First-principles data

Calculations on O<sub>N</sub> (site 1 of 3) in ZrNb<sub>2</sub>N<sub>3</sub> (P-6m2) (1 in 24) with GGA-PBEsol yield a substitutional energy of -1.10 eV.

Calculations on neutral V<sub>Sn</sub> (site 1 of 5) in Au<sub>6</sub>AgSn<sub>5</sub> (Pm) (24-atom cell) with r2SCAN meta-GGA yield an average DOS within approximately ±0.4 eV of the Fermi level of 0.354 states/eV per atom.

Calculations on the (001) face of Sr<sub>5</sub>Se<sub>4</sub>Te (I4/m) (9.4 Å film) with HSE06 hybrid DFT yield a surface energy γ of 0.34 J m⁻².

Calculations on Pd<sub>5</sub>Ge (C2/m) with GGA-PBEsol yield an average DOS within approximately ±0.4 eV of the Fermi level of 0.745 states/eV per atom.

Calculations on the (110) face of Tl<sub>2</sub>Pd<sub>3</sub>Se<sub>4</sub> (Fmmm) (10.8 Å film) with vdW-DF2 yield an ionisation energy of 5.25 eV.

Calculations on Pd<sub>Al</sub> in rhombohedral perovskite BiAlO<sub>3</sub> (1 in 8) with GW (G₀W₀@r2SCAN) yield a theoretical largest eigenvalue gap in the neighborhood of the Fermi level of 2.369 eV and a theoretical ε(lowest unoccupied) − ε(highest occupied) of 2.369 eV.

With HSE06 hybrid DFT, we obtain for a neutral Sb vacancy in Sc4SbS2 (P21/m) (28-atom cell) an average DOS within approximately ±0.4 eV of the Fermi level of 0.467 states/eV per atom.

With DFT-LDA, we obtain for a neutral Sb vacancy (site 1 of 5) in In6AsSb5 (P4mm) (24-atom cell, from the pure elements) (remark: doubtful: it includes the strain energy of another functional's geometry) a formation energy of 0.75 eV.